DFT results

Formula & Symmetry & Functional & Computed electronic band gap [eV] & measured \\
\hline
ZrTiCu2 & P3m1 & r2SCAN & 0.00 & - \\
SrLaO$_2$I & Cmcm & DD-r2SCANH with spin-orbit coupling & 5.40 & - \\
Ta$_2$GaC MAX phase & - & r2SCAN & 0.00 & - \\
KCr$_2$F$_6$ & Fm$\bar{3}$m & r2SCAN & 0.00 & - \\
YAlGe & Cmcm & PBE & 0.00 & - \\
ZnSn$_2$Cl$_6$ & C2 & HSE06 & 3.86 & - \\
α-CaAlF$_5$ & - & HSE06 & 9.56 & - \\
BaOs$_2$Ge$_2$ & I4/mmm & r2SCAN+rVV10 & 0.00 & - \\
CsCl-type PdIn & - & PBE & 0.00 & band gap 0 eV (B2, a metal, no gap) \\
Nb5B12 & P6/mmm & PBE & 0.00 & - \\
alpha-NaAlO$_2$ & - & r2SCANh & 6.87 & - \\
BaMn$_2$N$_2$ & I4/mmm & HSE06 & 1.48 & - \\
La$_2$MgSnO$_6$ & P2$_1$/c & HSE06 & 5.78 & - \\
K2MgPb & P4/nmm & r2SCAN & 0.00 & - \\
CaICl & P$\bar{3}$m1 & HSE06 & 4.53 & - \\
NaNpO$_4$ & C2/m & r2SCAN & 1.36 & - \\
NaMn2SbO6 & C2/m & HSE06 & 2.38 & - \\
Cs$_3$InSn$_4$ & Cmc2$_1$ & HSE06 & 1.21 & - \\
Fe$_2$O & Pn$\bar{3}$m & PBE & 0.00 & - \\
Sr$_2$BiAlO$_6$ & R$\bar{3}$ & r2SCAN & 1.45 & - \\
PbCl2·2H2O & P1 & r2SCAN+rVV10 & 4.05 & - \\
Tl2Ag2HfSe4 & C2/m & r2SCAN+rVV10 & 0.76 & - \\
Mo$_2$Be$_{10}$C$_7$ & R$\bar{3}$m & r2SCAN & 0.00 & - \\
Cu$_2$HfSe$_3$ & C2/m & r2SCANh & 1.31 & - \\